ordered Sn₀.₃₇₅Ge₀.₄₃₇₅Si₀.₁₈₇₅ (No. 6) was studied in r²SCAN, where its cell length a equals 7.307 Å, its cell length b equals 4.216 Å and its lattice constant c equals 13.86 Å. A (110) thin film of MgCu₂In (thickness ≈ 11 Å) was studied in HSE, where its workfunction equals 4.2 eV. Within TPSSh, a neutral missing S atom in CsScS₂ (No. 166) (28-atom supercell) (remark: doubtful: the moment doesn't fit the electron count, so bands are partly filled on this k-mesh) is found to have a calculated maximum gap around the Fermi energy of 1.916 eV, a calculated gap between the highest occupied and lowest unoccupied levels of 0.000 eV, a net spin magnetic moment per cell of 1.25 Bohr magnetons and a max. atomic spin moment ms of 0.094 Bohr magnetons. Within r2SCAN+SOC, the (112̄0) surface of V₄InC₂As (No. 187) (7.6-Å-thick slab) is found to have a workfunction of 4.1 eV. Sb replacing Ir in IrSn (No. 164) (substituted fraction x = 1/18) was studied in PET-OMAD-S (machine-learned potential), where its energy of substitution equals 1.3 eV. The (001) surface of BaY₃Ru (No. 51) (6.6-Å-thick slab) was studied in r²SCAN, where its average DOS within approximately ±0.2 eV of the Fermi level equals 1.313 states/eV per atom. Cu replacing Mg (site 1 of 2) in clinoenstatite-type magnesium metagermanate (substituted fraction x = 1/8) was studied in r²SCAN, where its calculated gap between the highest occupied and lowest unoccupied levels equals 0.833 eV. A neutral missing Sn atom in MgLa₉Sn₂ (No. 123) (vs. pure elements, 24 atoms/cell) was studied in r²SCAN, where its E_form equals 4.0 eV. Within GGA-PBEsol, a neutral missing N atom (site 2 of 4) in ordered In₀.₅Ga₀.₅N (No. 9) (vs. pure elements, 32 atoms/cell) is found to have an E_form of 2.8 eV. Within r2SCAN+D4, ordered In₀.₈Al₀.₂P (No. 119) (remark: doubtful: it includes the strain energy of another functional's geometry) is found to have an E_f of -0.4 eV atom⁻¹. YbNi₂Si₂ (No. 139) was studied in GGA-PBEsol, where its cell volume per atom equals 14 Å3/atom. Ge replacing Ti in γ′-TiCo₃ (Ge doping level: 25%) was studied in r²SCAN (remark: doubtful), where its cell length a equals 3.597 Å, its mean distance between the dopant and its 12 nearest neighbours equals 2.528 Å and its change in average atomic volume equals 0.869 %. Ga substituting for Cd in MgCd2HgTe4 (Amm2) (1 in 8) was studied in r2SCAN+SOC (remark: doubtful: it includes the strain energy of another functional's geometry), where its energy of substitution equals 1.2 eV. Within optB88-vdW, YScRuAg (No. 99) (remark: doubtful) is found to have a Fermi-surface average of vF of 4.252 10⁵ m/s. A neutral Si interstitial in Zr5TaSi4 (P4/m) (30-atom cell, from the pure elements) was studied in MACE-MPA-0 (machine-learned potential), where its E_form equals 0.9 eV. Within GGA-PBEsol, Ba₂SrIn₂As₂P₂ (No. 8) is found to have a formation energy referenced to the C2/m phases of Ba₂SrIn₂As₄ and Ba₂SrIn₂P₄ of 4.085 meV atom⁻¹. Within r²SCAN, Lu₂NbVO₈ (No. 5) (remark: doubtful: it includes the strain energy of another functional's geometry) is found to have a formation energy referenced to the C2/c phases of LuNbO₄ and LuVO₄ of 6.841 meV atom⁻¹. Co4PtNi2 (Cm) was studied in GGA-PBEsol, where its net spin moment equals 1.2 Bohr magnetons per atom. Within GGA-PBEsol, VW4Sn (Amm2) is found to have an E_f of 0.2 eV atom⁻¹. Within HSE, the (101̄0) surface of ZrNiAuAl (No. 164) (7.4-Å-thick slab) (remark: doubtful: it includes the strain energy of another functional's geometry) is found to have a surface energy γ of 2.1 J m-2. Neutral interstitial B in CrNi₃Te₄ (No. 215) (vs. pure elements, 32 atoms/cell) was studied in r²SCAN (remark: doubtful: it includes the strain energy of another functional's geometry), where its E_form equals 1.3 eV. Within rVV10, a two-dimensional crystal of PbBi₂S₄ (No. 166) (number of layers: 1) is found to have a CBM depth below vacuum of 5.5 eV. Within LAK, Cu2SiSeTe2 (Cmc21) (remark: doubtful: it includes the strain energy of another functional's geometry) is found to have an E_f of -0.1 eV atom⁻¹. The (110) surface of Y2NiZn (P4/mmm) (7.2 Å film) was studied in HSE, where its average DOS within approximately ±0.2 eV of the Fermi level equals 0.571 states/eV per atom.